DFT results

formula, symmetry, theory, result
TlCuO, P21/m, DFT (r2SCAN), heat of formation -0.56 eV per atom
BiCdSe2I, C2/m, r2SCAN+rVV10, calculated bandgap 1.68 eV
KPdPb, P4/nmm, DFT (r2SCAN), mass density 6.31 g/cm3; formation energy with respect to competing phases 9 meV per atom; E_coh 2.92 eV per atom; density of states at the Fermi level 0.33 per eV per atom
La3Pd4, R-3, DFT (r2SCAN), heat of formation -0.86 eV per atom
K2TlAlS4, I-4, DFT (r2SCAN), magnetization M 0.00 Bohr magnetons per atom
BaMg2F6, P4/mmm, r2SCAN+rVV10, average volume per atom 14.1 A^3/atom
KSn2I4Br, I4/mcm, r2SCAN+rVV10, electron band mass 0.52 m0
LuTe (lutetium monotelluride), P-6m2, "r2SCAN+rVV10, for the best-conducting or the mean polarisation", photon energy at which the interband ε2 reaches 1 for the best-conducting or the mean polarization 1.35 eV; energy of the first plasmon for the polarisation of highest conductivity or averaged over polarisations 0.88 eV
NaIn(CO3)2, P2/c, hybrid DFT (HSE06), calculated min. direct gap 5.17 eV; mass density 3.62 g/cm3
PdOsP2Se2, P2_1, DFT (PBEsol), magnetization M 0.00 Bohr magnetons per atom
NaNb2O4Br3, Cmm2, DFT (r2SCAN), magnetization M 0.00 Bohr magnetons per atom
Heusler Ir2MnGa, -, DFT (r2SCAN), "largest atomic magnetic moment 3.78 Bohr magnetons; net magnetization 0.00 T; magnitude of the spin polarization at the Fermi level 0.0 %; lowest energy among non-FM spin configurations, referenced to FM -19 meV per magnetic atom"